DFT-r2SCAN gives MgPtAu (space group Cm) an elastic constant C11 of 210 GPa, an elastic constant C12 of 126 GPa, an elastic constant C13 of 101 GPa, an elastic constant C22 of 204 GPa, an elastic constant C23 of 113 GPa and an elastic constant C33 of 239 GPa.
r2SCAN+rVV10 gives orthorhombic SnSrOTe (space group Pnma, orthorhombic) an elastic constant C11 of 29.3 GPa, an elastic constant C12 of 26.4 GPa, an elastic constant C13 of 26.5 GPa, an elastic constant C22 of 73.2 GPa, an elastic constant C23 of 18.5 GPa and an elastic constant C33 of 71.6 GPa.
DFT-r2SCAN predicts that tetragonal intermetallic MgZr2Pd3 (space group P4/mmm, tetragonal) has an elastic constant C11 of 126 GPa, an elastic constant C12 of 112 GPa, an elastic constant C13 of 103 GPa, an elastic constant C33 of 168 GPa, an elastic constant C44 of 37.0 GPa and an elastic constant C66 of 49.3 GPa.
DFT-r2SCAN gives tetragonal lanthanum copper aluminum silicide (LaCuAl2Si) (space group I4mm, tetragonal) an elastic constant C11 of 159 GPa, an elastic constant C12 of 56.1 GPa, an elastic constant C13 of 64.8 GPa, an elastic constant C33 of 159 GPa, an elastic constant C44 of 79.9 GPa and an elastic constant C66 of 60.9 GPa.
r2SCAN+rVV10 gives CdSeO3·H2O (space group Pnma) an elastic constant C11 of 29.1 GPa, an elastic constant C12 of 14.2 GPa, an elastic constant C13 of 21.1 GPa, an elastic constant C22 of 79.0 GPa, an elastic constant C23 of 29.4 GPa and an elastic constant C33 of 86.9 GPa.
DFT-r2SCAN predicts that orthorhombic magnesium rhodium arsenide (Mg5Rh6As) (space group Immm, orthorhombic) has an elastic constant C44 of 86.7 GPa, an elastic constant C55 of 74.0 GPa and an elastic constant C66 of 77.8 GPa.
DFT-r2SCAN predicts that orthorhombic intermetallic WCoIr2 (space group Cmcm, orthorhombic) has an elastic constant C11 of 620 GPa, an elastic constant C12 of 174 GPa, an elastic constant C13 of 163 GPa, an elastic constant C22 of 526 GPa, an elastic constant C23 of 223 GPa and an elastic constant C33 of 595 GPa.
DFT-r2SCAN predicts that tetragonal rubidium lithium magnesium sulfide (RbLiMgS2) (space group I-4m2, tetragonal) has an elastic constant C11 of 71.3 GPa, an elastic constant C12 of 8.9 GPa, an elastic constant C13 of 13.5 GPa, an elastic constant C33 of 44.8 GPa, an elastic constant C44 of 9.2 GPa and an elastic constant C66 of 24.2 GPa.
r2SCAN+rVV10 gives orthorhombic silver antimonide (AgSb) (space group Cmcm, orthorhombic) an elastic constant C11 of 147 GPa, an elastic constant C12 of 40.7 GPa, an elastic constant C13 of 57.1 GPa, an elastic constant C22 of 99.3 GPa, an elastic constant C23 of 59.9 GPa and an elastic constant C33 of 100 GPa.
r2SCAN+rVV10 predicts that hexagonal lanthanum iron arsenide (La6FeAs2) (space group P-62m, hexagonal) has an elastic constant C11 of 72.4 GPa, an elastic constant C12 of 31.5 GPa, an elastic constant C13 of 38.5 GPa, an elastic constant C33 of 82.2 GPa and an elastic constant C44 of 32.9 GPa.
DFT-r2SCAN gives orthorhombic K4P2Se6·4H2O (space group Cmce, orthorhombic) an elastic constant C11 of 32.6 GPa, an elastic constant C12 of 12.2 GPa, an elastic constant C13 of 21.8 GPa, an elastic constant C22 of 33.2 GPa, an elastic constant C23 of 7.7 GPa and an elastic constant C33 of 32.1 GPa.
DFT-r2SCAN predicts that tetragonal intermetallic Y2AuGa8 (space group P4/mmm, tetragonal) has an elastic constant C11 of 133 GPa, an elastic constant C12 of 35.4 GPa, an elastic constant C13 of 57.6 GPa, an elastic constant C33 of 127 GPa, an elastic constant C44 of 27.3 GPa and an elastic constant C66 of 30.4 GPa.
DFT-r2SCAN gives monoclinic Cr2ScYSi2C (space group Cm, monoclinic) an elastic constant C44 of 105 GPa, an elastic constant C55 of 84.8 GPa, an elastic constant C66 of 78.0 GPa, an elastic constant C15 of 23.7 GPa, an elastic constant C25 of -0.1 GPa and an elastic constant C35 of -2.0 GPa.
DFT-r2SCAN predicts that orthorhombic silver chromium tin sulfide (AgCrSnS3) (space group Cmcm, orthorhombic) has an elastic constant C44 of 20.0 GPa, an elastic constant C55 of 30.6 GPa and an elastic constant C66 of 24.2 GPa.
DFT-r2SCAN gives orthorhombic intermetallic La4NiSn8 (space group Pmm2, orthorhombic) an elastic constant C11 of 125 GPa, an elastic constant C12 of 40.2 GPa, an elastic constant C13 of 37.0 GPa, an elastic constant C22 of 105 GPa, an elastic constant C23 of 43.3 GPa and an elastic constant C33 of 68.9 GPa.
r2SCAN+U gives monoclinic lanthanum titanium vanadium oxide (La2TiVO6) (space group P21/c, monoclinic) an elastic constant C46 of 3.0 GPa.
DFT-r2SCAN gives triclinic Li3AlMo2O14As2 (space group P-1, triclinic) an elastic constant C45 of 0.9 GPa, an elastic constant C46 of -0.4 GPa and an elastic constant C56 of 2.1 GPa.
DFT-r2SCAN gives triclinic strontium hafnium oxide (SrHf15O31) (space group P1, triclinic) an elastic constant C45 of 13.3 GPa, an elastic constant C46 of 1.6 GPa and an elastic constant C56 of 9.6 GPa.
DFT-r2SCAN gives tetragonal intermetallic Hf5Co4Cu (space group P4/mmm, tetragonal) an elastic constant C11 of 245 GPa, an elastic constant C12 of 89.9 GPa, an elastic constant C13 of 102 GPa, an elastic constant C33 of 241 GPa, an elastic constant C44 of 79.8 GPa and an elastic constant C66 of 78.3 GPa.
DFT-r2SCAN gives trigonal chromium titanium selenide (Cr4TiSe8) (space group P-3m1, trigonal) an elastic constant C11 of 114 GPa, an elastic constant C12 of 31.1 GPa, an elastic constant C13 of 26.3 GPa, an elastic constant C33 of 64.1 GPa, an elastic constant C44 of 35.2 GPa and an elastic constant C14 of -3.6 GPa.
DFT-r2SCAN gives monoclinic Ba2CdH6P4O16 (space group P21/c, monoclinic) an elastic constant C44 of 29.5 GPa, an elastic constant C55 of 28.1 GPa, an elastic constant C66 of 30.8 GPa, an elastic constant C15 of -5.0 GPa, an elastic constant C25 of -4.9 GPa and an elastic constant C35 of 1.5 GPa.
DFT-r2SCAN gives monoclinic intermetallic Rh7Pt3 (space group C2/m, monoclinic) an elastic constant C11 of 474 GPa, an elastic constant C12 of 208 GPa, an elastic constant C13 of 158 GPa, an elastic constant C22 of 426 GPa, an elastic constant C23 of 210 GPa and an elastic constant C33 of 473 GPa.
DFT-r2SCAN gives triclinic copper molybdenum selenide (Cu2Mo3Se4) (space group P-1, triclinic) an elastic constant C24 of 9.3 GPa, an elastic constant C25 of 4.8 GPa, an elastic constant C26 of 3.5 GPa, an elastic constant C34 of 25.2 GPa, an elastic constant C35 of 25.0 GPa and an elastic constant C36 of 5.8 GPa.
r2SCAN+rVV10 gives C14H24F4N4Ti (space group P-1) an elastic constant C44 of 4.7 GPa, an elastic constant C55 of 4.4 GPa, an elastic constant C66 of 14.0 GPa, an elastic constant C14 of -0.6 GPa, an elastic constant C15 of 1.2 GPa and an elastic constant C16 of -0.8 GPa.